Computed values

When ScInS₃ [Cmc2₁, No. 36] is calculated with TASK, the median optical transition energy is 6.178 eV. We ran r2SCAN meta-GGA on BaBi₂Nb₂O₉ [I4/mmm, No. 139] and found that its median optical transition energy is 6.445 eV. When pyrochlore Bi₂Sn₂O₇ is calculated with DFT (PBEsol), the median optical transition energy is 5.920 eV. When Ag6Si2O7 [P2/c] is calculated with GW (G0W0 from PBEsol) (remark: doubtful: the cell may not be fully relaxed), the median optical transition energy is 6.810 eV. We ran r2SCAN meta-GGA on ZnS [P63/mmc] and found that its median optical transition energy is 6.505 eV. We ran DFT (PBEsol) on GaAl₂N₃ [Imm2, No. 44] and found that its median optical transition energy is 7.925 eV. When Zr₄Au₄AlGa₃ [P4̄3m, No. 215] (+1% uniaxial deformation along [001]) is calculated with r2SCAN meta-GGA, the median optical transition energy is 2.667 eV, the strain energy per atom is 0.689 meV/atom and the uniaxial stress (tension positive) is 1.084 GPa. We ran TPSS on 2H delafossite AgAlO₂ and found that its median optical transition energy is 4.808 eV.